- TiMo (P21/m), (001) surface, 5.1 Å film: PET-MAD-S 1.6 (machine-learned potential) surface energy 2.68 J/m²
- orthorhombic WTiSi$_4$(110) surface (F222), 8.0 Å film: PBE (remark: doubtful: it includes the strain energy of another functional's geometry) surface energy 2.38 J/m²
- monoclinic CoFe$_4$(100) surface (C2/m), 3.5 Å film: PBEsol (remark: doubtful) surface energy 3.53 J/m²
- hexagonal SnZnN$_2$(11-20) surface (P-6m2), 5.4 Å film: PBE+D3 (remark: doubtful: it includes the strain energy of another functional's geometry) surface energy 1.14 J/m²